HSE06 gives substitutional Se on Ge or Si sites at the Ge/Si(111) interface (1.95×10¹⁴ per cm²) an energy of the substitutional solute deep inside the Si region, relative to the primary interface site of -0.02 eV, an E(Si site, 3rd atomic layer of Si) − E(main interface site) of 0.00 eV, an E_rel (substitutional, Si atomic layer 2, main interface site = 0) of 0.02 eV and an energy of the substitutional solute deep inside the Ge region, relative to the primary interface site of 0.16 eV. r2SCAN gives interfacial Zr_Ni in NiGe(010)/Ge(001) (1.55×10¹⁴ per cm²) (remark: another sort of site lies lower; a lone dopant may differ; an idealized interface; this method failed its lab check) an energy of the substitutional solute deep inside the Ge region, relative to the primary interface site of 2.58 eV, an E(Ni site, 2nd NiGe atomic layer) − E(main interface site) of 0.00 eV, an energy to move the dopant from the main interface site to the Ni site in the third atomic layer of NiGe of 0.82 eV, an energy to move the dopant from the main interface site to the Ge site in the third atomic layer of NiGe of -0.04 eV, an E_rel (Ni site, NiGe interior, main interface site = 0) of 1.40 eV and an E_rel (Ge site, NiGe interior, main interface site = 0) of 0.52 eV. HSE06 predicts that Ga substituting for Si at the TiSi(001)/Si(111) interface (1.95×10¹⁴ per cm²) (remark: the contact is strongly strained; an idealized interface; the same calculation in r2SCAN failed its lab check) has an energy of the substitutional solute deep inside the Si region, relative to the primary interface site of 1.04 eV, an E(Si site, 3rd atomic layer of Si) − E(main interface site) of 0.52 eV, an E_rel (substitutional, Si atomic layer 2, main interface site = 0) of 0.00 eV and an E_rel (Si site, TiSi interior, main interface site = 0) of 0.54 eV. r2SCAN predicts that chlorine interstitial at the TiN(001)/Si(001) interface (1.35×10¹⁴ per cm²) (remark: the contact is strongly strained; a lone dopant may differ; an idealized interface; this method failed its lab check) has an interstitial site energy in the bulk-like region of Si, referenced to the main interfacial site of 3.40 eV, an energy with respect to the main interfacial site when replacing Si in the first atomic layer of silicon of -0.05 eV, a relative energy of the interface interstitial (main interface site as zero) of 0.00 eV and a relative energy of an interstitial in the bulk of TiN (main interface site as zero) of 10.39 eV. HSE06 predicts that interfacial Ir_Ni in NiSi(010)/Si(001) (1.69×10¹⁴ per cm²) (remark: an idealized interface; the same calculation in r2SCAN failed its lab check) has an E(Ni site, 2nd NiSi atomic layer) − E(main interface site) of 0.00 eV and an E_rel (Ni site, NiSi interior, main interface site = 0) of 0.45 eV. r2SCAN predicts that an interfacial Sb_Ge or Sb_Si defect in the Si0.5Ge0.5/Si(110) heterostructure (1.19×10¹⁴ per cm²) (remark: the alloy is an ordered stand-in) has an E(Ge site, 2nd Si0.5Ge0.5 atomic layer) − E(main interface site) of 0.01 eV, an E_rel (Si site, Si0.5Ge0.5 interior, main interface site = 0) of 0.02 eV and an E_rel (Ge site, Si0.5Ge0.5 interior, main interface site = 0) of 0.01 eV. HSE06 predicts that substitutional In on Ge or Si sites at the Ge/Si(001) interface (1.69×10¹⁴ per cm²) has an energy of the substitutional solute deep inside the Si region, relative to the primary interface site of 0.58 eV, an E_rel (substitutional, Ge atomic layer 2, main interface site = 0) of 0.00 eV and an energy of the substitutional solute deep inside the Ge region, relative to the primary interface site of -0.07 eV. r2SCAN gives TiN(111)//GaN(10-10) interface, Zn on Ga site (3.03×10¹⁴ per cm²) (remark: a lone dopant may differ; an idealized interface; this method failed its lab check on Si and Ge) an E_rel (Ga site, GaN interior, main interface site = 0) of 1.55 eV, a substitutional impurity energy on the gallium site in the sixth atomic plane of GaN, referenced to the principal interface site of 1.42 eV, an energy to move the dopant from the main interface site to the Ga site in the third atomic layer of GaN of 0.89 eV, an E(Ga site, 2nd GaN atomic layer) − E(main interface site) of 0.50 eV and an energy on the Ga site in the first atomic layer of GaN relative to the main interface site of 0.00 eV. r2SCAN gives an interfacial Be_Ge or Be_Si defect in the Si0.75Ge0.25/Si(001) heterostructure (1.69×10¹⁴ per cm²) (remark: the alloy is an ordered stand-in) an energy of the substitutional solute deep inside the Si region, relative to the primary interface site of 0.29 eV, an energy at the substitutional site in the sixth Si atomic layer relative to the main interface site of 0.28 eV, an E(Si site, 3rd atomic layer of Si) − E(main interface site) of 0.25 eV, an energy with respect to the main interfacial site when replacing Si in the first atomic layer of silicon of 0.20 eV, an energy on the Si site in the first atomic layer of Si0.75Ge0.25 relative to the main interface site of 0.07 eV and an E(Ge site, 2nd Si0.75Ge0.25 atomic layer) − E(main interface site) of 0.08 eV. r2SCAN predicts that Cl as an interstitial at the interface of C49-TiSi2(021) on Si(110) (1.19×10¹⁴ per cm²) (remark: another sort of site lies lower; the contact is strongly strained; an idealized interface; this method failed its lab check) has an interstitial site energy in the bulk-like region of Si, referenced to the main interfacial site of 3.76 eV, a relative energy of the interface interstitial (main interface site as zero) of 0.00 eV, an interstitial impurity energy in bulk C49-TiSi2 relative to the main interface site of 5.98 eV and a segregation-profile energy at the Si site in the bulk-like region of C49-TiSi2, zero at the main interface site of 3.43 eV. r2SCAN gives substitutional Sc on the Ni site at the NiSi2(110)/Si(110) interface (1.59×10¹⁴ per cm²) (remark: another sort of site lies lower; a lone dopant may differ; an idealized interface; this method failed its lab check) an interstitial site energy in the bulk-like region of Si, referenced to the main interfacial site of 1.02 eV, an energy on the Ni site in the first atomic layer of NiSi2 relative to the main interface site of 0.00 eV, an energy on the Si site in the first atomic layer of NiSi2 relative to the main interface site of -1.78 eV, an E_rel (Si site, NiSi2 interior, main interface site = 0) of -1.20 eV and an E_rel (Ni site, NiSi2 interior, main interface site = 0) of 1.55 eV. r2SCAN gives C substituting for Si at the WSi2(110)/Si(001) interface (1.12×10¹⁴ per cm²) (remark: another sort of site lies lower; an idealized interface; this method failed its lab check) an energy of the substitutional solute deep inside the Si region, relative to the primary interface site of 0.74 eV, a ΔE (substituting for Si in Si atomic layer 7, with respect to the main interfacial site) of 0.68 eV, an E(Si site, 3rd atomic layer of Si) − E(main interface site) of 0.00 eV, an E_rel (substitutional, Si atomic layer 2, main interface site = 0) of 0.39 eV, an energy with respect to the main interfacial site when replacing Si in the first atomic layer of silicon of 1.03 eV and a relative energy of the interface interstitial (main interface site as zero) of -0.70 eV. r2SCAN predicts that B in place of Al, Ga or In at the interface of In0.5Al0.5As on In0.5Ga0.5As(001) (1.44×10¹⁴ per cm²) has an E_rel (In site, In0.5Ga0.5As interior, main interface site = 0) of 0.02 eV, an E_rel (Ga site, In0.5Ga0.5As interior, main interface site = 0) of 0.00 eV, a ΔE vs. main interface site (Ga site, In0.5Ga0.5As atomic layer 8) of 0.00 eV, an energy on the In site in the fourth atomic layer of In0.5Ga0.5As relative to the main interface site of 0.03 eV, an energy on the Ga site in the fourth atomic layer of In0.5Ga0.5As relative to the main interface site of 0.00 eV and an E(Ga site, 2nd In0.5Ga0.5As atomic layer) − E(main interface site) of 0.02 eV. r2SCAN predicts that GaAs(110) contacted by Ag(110), with hydrogen in an interstitial site at the interface (2.2×10¹⁴ per cm²) (remark: another sort of site lies lower; an idealized interface; this method failed its lab check on Si and Ge) has a relative energy of an interstitial in the bulk of GaAs (main interface site as zero) of 1.59 eV, a relative energy of the interface interstitial (main interface site as zero) of 0.00 eV, a substitutional site energy on the Ag site at the interface, relative to the main interface site of -0.11 eV and an interstitial site energy in the bulk-like region of Ag, referenced to the main interfacial site of 0.50 eV. r2SCAN predicts that interstitial Cu at the AlN/GaN(0001) interface (2.85×10¹⁴ per cm²) has a relative energy of an interstitial in the bulk of GaN (main interface site as zero) of -0.24 eV, a relative energy of the interface interstitial (main interface site as zero) of 0.00 eV and a relative energy of an interstitial in the bulk of AlN (main interface site as zero) of 0.58 eV. HSE06 gives Fe substituting for Al, Ga or In at the In0.5Al0.5P/In0.5Ga0.5P(001) interface (1.55×10¹⁴ per cm²) an E_rel (Ga site, In0.5Ga0.5P interior, main interface site = 0) of 0.00 eV, an energy on the Ga site in the fourth atomic layer of In0.5Ga0.5P relative to the main interface site of 0.00 eV, an E(Ga site, 2nd In0.5Ga0.5P atomic layer) − E(main interface site) of 0.00 eV and an E_rel (Al site, In0.5Al0.5P interior, main interface site = 0) of 0.05 eV. HSE06 predicts that an boron atom replacing silicon at the interface between Ti(0001) and the 4H-SiC(0001) substrate (3.05×10¹⁴ per cm²) (remark: a lone dopant may differ; an idealized interface; the same calculation in r2SCAN failed its lab check on Si and Ge) has a substitutional site energy on the Si site in the interior of 4H-SiC, relative to the main interface site of 2.33 eV, an energy relative to the main interface site for a dopant substituting for Si in the 3rd atomic layer of 4H-SiC of 1.26 eV and a ΔE for Si-site substitution in atomic layer 1 of 4H-SiC, referenced to the main interface site of 0.00 eV. HSE06 gives Se substituting for Si at the NiSi(100)/Si(111) interface (1.3×10¹⁴ per cm²) (remark: the contact is strongly strained; an idealized interface; the same calculation in r2SCAN failed its lab check) an energy of the substitutional solute deep inside the Si region, relative to the primary interface site of 1.68 eV, an E(Si site, 3rd atomic layer of Si) − E(main interface site) of 0.75 eV, an energy with respect to the main interfacial site when replacing Si in the first atomic layer of silicon of 0.00 eV and an E_rel (Si site, NiSi interior, main interface site = 0) of 1.20 eV. r2SCAN predicts that Se in place of As at the interface of Pd(001) on GaAs(001) (1.56×10¹⁴ per cm²) (remark: a lone dopant may differ; an idealized interface; this method failed its lab check on Si and Ge) has an E_rel (As site, GaAs interior, main interface site = 0) of 1.08 eV, a ΔE vs. main interface site (As site, GaAs atomic layer 8) of 0.84 eV, an energy on the As site in the fourth atomic layer of GaAs relative to the main interface site of 0.38 eV and an E(As site, 2nd GaAs atomic layer) − E(main interface site) of 0.00 eV. r2SCAN predicts that the Si0.5Ge0.5/Ge(001) heterojunction with an interfacial Ge or Si atom replaced by Sb (1.55×10¹⁴ per cm²) (remark: the alloy is an ordered stand-in) has an E(Ge site, 2nd Si0.5Ge0.5 atomic layer) − E(main interface site) of 0.00 eV, an E(Si site, 2nd Si0.5Ge0.5 atomic layer) − E(main interface site) of 0.07 eV, an E_rel (Si site, Si0.5Ge0.5 interior, main interface site = 0) of -0.02 eV and an E_rel (Ge site, Si0.5Ge0.5 interior, main interface site = 0) of -0.07 eV. r2SCAN gives SiO2/4H-SiC(0001) interface with B on the Si site (1.74×10¹⁴ per cm²) (remark: energies inside the insulator are largely the cost of charging the slab; an idealized interface; this method failed its lab check) a substitutional site energy on the Si site in the interior of 4H-SiC, relative to the main interface site of 0.24 eV, a ΔE for Si-site substitution in atomic layer 5 of 4H-SiC, referenced to the main interface site of 0.27 eV, an energy relative to the main interface site for a dopant substituting for Si in the 3rd atomic layer of 4H-SiC of 0.16 eV, a ΔE for Si-site substitution in atomic layer 1 of 4H-SiC, referenced to the main interface site of 0.00 eV and an E_rel (Si site, SiO2 interior, main interface site = 0) of 1.86 eV. r2SCAN gives Zn in place of Ga at the interface of NiAl(001) on GaAs(001) (1.56×10¹⁴ per cm²) (remark: a nearly equal site gives another shift; a lone dopant may differ; an idealized interface; this method failed its lab check on Si and Ge) an E_rel (Ga site, GaAs interior, main interface site = 0) of 0.61 eV, a substitutional impurity energy on the gallium site in the sixth atomic plane of GaAs, referenced to the principal interface site of 0.47 eV, an energy on the Ga site in the fourth atomic layer of GaAs relative to the main interface site of 0.32 eV and an E(Ga site, 2nd GaAs atomic layer) − E(main interface site) of 0.00 eV. HSE06 gives interstitial chlorine impurity at the interface between Al(001) and Si(001) (1.69×10¹⁴ per cm²) (remark: the contact is strongly strained; a lone dopant may differ; an idealized interface; the same calculation in r2SCAN failed its lab check) an interstitial site energy in the bulk-like region of Si, referenced to the main interfacial site of 3.23 eV, a relative energy of the interface interstitial (main interface site as zero) of 0.00 eV, a substitutional site energy on the Al site at the interface, relative to the main interface site of -0.02 eV and an interstitial site energy in the bulk-like region of Al, referenced to the main interfacial site of 1.91 eV. r2SCAN gives As_Si at the graded SiO2/Si(001) interface (1.69×10¹⁴ per cm²) (remark: a nearly equal site gives another shift; energies inside the oxide are probably several eV too high; an idealized interface; this method failed its lab check) an energy of the substitutional solute deep inside the Si region, relative to the primary interface site of 0.01 eV, an energy at the substitutional site in the sixth Si atomic layer relative to the main interface site of 0.06 eV, an E(Si site, 3rd atomic layer of Si) − E(main interface site) of 0.09 eV, an E_rel (substitutional, Si atomic layer 2, main interface site = 0) of 0.00 eV, an energy with respect to the main interfacial site when replacing Si in the first atomic layer of silicon of 1.71 eV and an E_rel (Si site, SiO2 interior, main interface site = 0) of 6.47 eV. r2SCAN gives interfacial phosphorus impurity on germanium lattice sites, NiGe(001) on Ge(001) (1.03×10¹⁴ per cm²) (remark: the contact is strongly strained; an idealized interface; this method failed its lab check) an energy of the substitutional solute deep inside the Ge region, relative to the primary interface site of 1.11 eV, a ΔE (substituting for Ge in Ge atomic layer 7, with respect to the main interfacial site) of 0.86 eV, an E(Ge site, 3rd atomic layer of Ge) − E(main interface site) of 0.32 eV, an energy with respect to the main interfacial site when replacing Ge in the first atomic layer of germanium of 0.04 eV, an energy to move the dopant from the main interface site to the Ge site in the third atomic layer of NiGe of 0.04 eV and a substitutional impurity energy on the germanium site in the sixth atomic plane of NiGe, referenced to the principal interface site of 0.00 eV. HSE06 gives NiSi0.5Ge0.5(10-1)//Si0.5Ge0.5(111) interface, Bi on Ge/Si site (1.88×10¹⁴ per cm²) (remark: an idealized interface; the same calculation in r2SCAN failed its lab check) an E_rel (Ge site, Si0.5Ge0.5 interior, main interface site = 0) of 1.14 eV, an energy to move the dopant from the main interface site to the Ge site in the third atomic layer of Si0.5Ge0.5 of 0.76 eV, an energy on the Si site in the first atomic layer of NiSi0.5Ge0.5 relative to the main interface site of 0.01 eV, an energy on the Ge site in the first atomic layer of NiSi0.5Ge0.5 relative to the main interface site of 0.00 eV and an E_rel (Ge site, NiSi0.5Ge0.5 interior, main interface site = 0) of 0.93 eV. r2SCAN predicts that an interfacial C_Ge or C_Si defect in the Si0.75Ge0.25/Si(001) heterostructure (1.69×10¹⁴ per cm²) (remark: the alloy is an ordered stand-in) has an energy of the substitutional solute deep inside the Si region, relative to the primary interface site of 0.04 eV, an energy at the substitutional site in the sixth Si atomic layer relative to the main interface site of 0.04 eV, an E(Si site, 3rd atomic layer of Si) − E(main interface site) of 0.00 eV, an E_rel (substitutional, Si atomic layer 2, main interface site = 0) of 0.00 eV, an energy with respect to the main interfacial site when replacing Si in the first atomic layer of silicon of 0.03 eV and an E_rel (Si site, Si0.75Ge0.25 interior, main interface site = 0) of 0.11 eV. HSE06 gives C49-TiSi2(010)/Si(001):Sb_Si, interface site (1.69×10¹⁴ per cm²) (remark: the contact is strongly strained; a lone dopant may differ; an idealized interface; the same calculation in r2SCAN failed its lab check) an energy of the substitutional solute deep inside the Si region, relative to the primary interface site of 1.15 eV, an E(Si site, 3rd atomic layer of Si) − E(main interface site) of 0.57 eV, an E(X_Si, first atomic layer of C49-TiSi2) − E(X, main interface site) of 0.00 eV and a segregation-profile energy at the Si site in the bulk-like region of C49-TiSi2, zero at the main interface site of 1.99 eV. r2SCAN predicts that Sc in place of Ga or In at the interface of In0.5Ga0.5As on InP(001) (1.43×10¹⁴ per cm²) has an E_rel (In site, InP interior, main interface site = 0) of 0.01 eV, an energy for In-site substitution in the seventh InP atomic plane with respect to the main interfacial site of 0.01 eV, an energy to move the dopant from the main interface site to the In site in the third atomic layer of InP of 0.00 eV, an energy on the In site in the first atomic layer of InP relative to the main interface site of 0.10 eV, an E_rel (In site, In0.5Ga0.5As interior, main interface site = 0) of 0.32 eV and an E_rel (Ga site, In0.5Ga0.5As interior, main interface site = 0) of 0.17 eV. HSE06 predicts that Sb substituting for Si at the PdSi(001)/Si(111) interface (1.3×10¹⁴ per cm²) (remark: an idealized interface; the same calculation in r2SCAN failed its lab check) has an energy of the substitutional solute deep inside the Si region, relative to the primary interface site of 1.05 eV, an E(Si site, 3rd atomic layer of Si) − E(main interface site) of 0.51 eV, an energy on the Si site in the first atomic layer of PdSi relative to the main interface site of 0.00 eV and an E_rel (Si site, PdSi interior, main interface site = 0) of 0.77 eV. HSE06 gives an interfacial Mg_Ge or Mg_Si defect in the Si0.75Ge0.25/Si(001) heterostructure (1.69×10¹⁴ per cm²) (remark: the alloy is an ordered stand-in) an energy of the substitutional solute deep inside the Si region, relative to the primary interface site of 0.30 eV, an E(Ge site, 2nd Si0.75Ge0.25 atomic layer) − E(main interface site) of 0.10 eV, an E(Si site, 2nd Si0.75Ge0.25 atomic layer) − E(main interface site) of 0.00 eV and an E_rel (Si site, Si0.75Ge0.25 interior, main interface site = 0) of -0.05 eV. r2SCAN predicts that substitutional B on Ge or Si sites at the Ge/Si(111) interface (1.95×10¹⁴ per cm²) has an energy of the substitutional solute deep inside the Si region, relative to the primary interface site of 0.48 eV, an energy at the substitutional site in the sixth Si atomic layer relative to the main interface site of 0.44 eV, an E(Si site, 3rd atomic layer of Si) − E(main interface site) of 0.36 eV, an E_rel (substitutional, Si atomic layer 2, main interface site = 0) of 0.22 eV, an energy with respect to the main interfacial site when replacing Si in the first atomic layer of silicon of 0.24 eV and an energy with respect to the main interfacial site when replacing Ge in the first atomic layer of germanium of 0.00 eV.